- GaCuTe₂, (110)-oriented slab, about 8 Å thick, with selenium in place of the outermost tellurium: SCAN ionization potential (IP) 5.0 eV
- InGa2AlO6 in C2/c, (001) surface, 7.8 Å film: r2SCAN+rVV10 ionization potential (IP) 6.6 eV
- ordered BiSbS₁.₅Se₁.₅ in Pmc2₁, atomically thin sheet, 2-layer-thick film: rev-vdW-DF2 (remark: doubtful) ionization potential (IP) 5.6 eV
- Mg2ZnO3 in Ama2, (010) surface, 11.9 Å film: r²SCAN ionization potential (IP) 5.8 eV
- Zn₂BeMgTe₄ (11-20) surface in P3m1, t_film = 4.2 Å: HISS ionization potential (IP) 6.6 eV
- GaIn₃NAs₃ (0 1 0) surface in Cm, t_film = 4.0 Å: HSE12s ionization potential (IP) 5.9 eV
- CdHgTe2, Zn substituting for Hg in a sheet, 1 in 8: GGA-PBEsol ionization potential (IP) 5.4 eV
- LaHBr2 in P63/mmc, sheet, 1 layer: vdW-DF2 ionization potential (IP) 7.4 eV
- Ca2MgO3 in Immm, (001) surface, 14.6 Å film: HSEsol ionization potential (IP) 4.2 eV
- ordered In₀.₂₅Al₀.₇₅As₀.₅Sb₀.₅ (11-20) surface in R3m, t_film = 10.6 Å: HSE ionization potential (IP) 5.3 eV
- Ge2STe in Pmc21, sheet, 2 layers: rVV10 (remark: doubtful) ionization potential (IP) 4.5 eV
- Sn₂CdO₂Br₂, nitrogen at the oxygen position in a sheet, x_N = 16.7%: LDA ionization potential (IP) 6.0 eV
- CaRbCl₃ (1 0 1) surface in P4/mbm, t_film = 6.5 Å: TASK ionization potential (IP) 6.3 eV
- CsK2Br3 in Immm, (010) surface, 6.9 Å film: r2SCAN+D4 ionization potential (IP) 6.0 eV
- CrLaS₃ (0 0 1) surface in Pnma, t_film = 19.4 Å: optB88-vdW ionization potential (IP) 4.6 eV
- In4GaN5 in Imm2, (100) surface, 3.4 Å film: HSEsol ionization potential (IP) 5.9 eV